rev-vdW-DF2 predicts that Al(C<sub>2</sub>H<sub>5</sub>)<sub>3</sub>/Al<sub>3</sub>Ta(110) (Al termination, CH<sub>3</sub> precoverage 7.2 nm⁻²) (1.4 nm² surface supercell) (remark: this method missed its lab check on clean surfaces; it may split as it lands; an adsorbed state may be short-lived; the layer has a lower arrangement that the search missed; it binds differently on the clean surface) has a change in adsorption energy from the clean surface (positive if weaker) of 0.76 eV. RPBE//rev-vdW-DF2 predicts that the decomposition of surface-bound SiH<sub>2</sub>I<sub>2</sub> to surface-bound SiHI<sub>2</sub> and H on Si-terminated IrSi(011) (b < a < c) bearing an Si precoverage of 7.6 per nm² (1.57 nm² surface supercell) (remark: the reactant is unbound in this method, so this means little) has an activation barrier from the adsorbed reactant of 0.29 eV. r²SCAN+rVV10 predicts that the band of the symmetric Ge-Si stretch of Si bonded to two Ge (one mode per cell) at the reacting site after the step SiH2* → Si* + H2(g) (bridging the two atoms of one dimer (Ge and Ge)) on 1 ML Ge/Si(001)-2×1, otherwise H-covered (2.4 nm² supercell) (remark: the product may have lower forms) has a harmonic wavenumber of 392 cm-1. PBEsol ΔSCF on r²SCAN geometries gives a Mo atom (bonded to 10 Mo at 2.58 to 3.23 Å and 1 Ti at 3.02 Å; bonded to the added Ti; in the electrode's outer plane) at Ti on Al's site (2.3 Å into the amorphous Al2O3 from the electrode's outer plane) in a stack of Mo(110)/a-Al<sub>2</sub>O<sub>3</sub>/Mo(110) (+6.2 O/nm²) (remark: atoms' shifts narrowly missed their lab check; one small model of the interface; the stack has a lower, rebuilt form; includes a wider rearrangement of the stack; atoms move off their sites) a core-level Mo 3d binding-energy shift (relative to the same atom without the defect) of -0.22 eV, an initial-state part of the Mo 3d shift (relative to the same atom without the defect) of -0.19 eV and a final-state (screening) part of the Mo 3d shift (relative to the same atom without the defect) of -0.03 eV. r²SCAN on HSE06 geometries predicts that the Ti-Y pair (Ti<sub>Hf</sub>–Y<sub>Hf</sub>) in zircon-type HfSiO<sub>4</sub> (charge 0, spin 1/2, about C1 symmetry, nucleus: Ti with 8 O at 1.96 to 2.57 Å, part of the defect, 2.18 Å from the atom with the most spin) (remark: not checked against measurements) has a quadrupole coupling eQVzz/h of ⁴⁷Ti of 31.1 MHz. r²SCAN molecular dynamics predicts that the recoil ejection of Hf from the surface of bare monoclinic HfO<sub>2</sub>(-111) slab (kick 25° from the outward normal at a random open azimuth to the Hf atom, which has 6 Hf-O bonds to the surface and lies 0.91 Å below the highest atom, 1.31 nm² cell at 0 K, one trajectory after a recoil of 28.91 eV, the departing fragment being the kicked atoms with any ligands that hung on them, less any that have broken away) (remark: may be off, as the trajectory didn't conserve energy well) has a rise of the departing fragment (at 11.1 fs) of 0.55 Å, a rise of the departing fragment (at 21.53 fs) of 1.04 Å, a rise of the departing fragment (at 32.93 fs) of 1.54 Å, a rise of the departing fragment (at 44.68 fs) of 2.01 Å, a rise of the departing fragment (at 59.83 fs) of 2.57 Å and a rise of the departing fragment (at 74.12 fs) of 3.02 Å. RPBE//rev-vdW-DF2 predicts that the splitting of surface-bound HCOOH into surface-bound HCOO and one H adatom on Mo(321) with C6H5C2H5 preadsorbed at an areal density of 1.2 nm⁻² (1.67 nm² cell, PhEt: ethylbenzene) (remark: any barrier to entering the layer is left out) has an energy of the transition state relative to the gas-phase reactant of -0.34 eV. HSE06 on r²SCAN+rVV10 geometries gives the antipolar Pbca phase of Hf<sub>0.5</sub>Zr<sub>0.5</sub>O<sub>2</sub> with Ba substituted on 3.12% of the cation sites and 1.56% of the O sites vacant for charge compensation (-3% biaxial strain relative to the polar phase's (001) plane, lowest-energy orientation for this phase, one Zr<sub>16</sub>Hf<sub>15</sub>BaO<sub>63</sub> SQS cell) (remark: not checked against measurements) an energy relative to the polar Pca21 film of -85.9 meV per formula unit.